Calculations on Mn3NiN antiperovskite (100) with r²SCAN yield an E_surf of 1.49 J m⁻².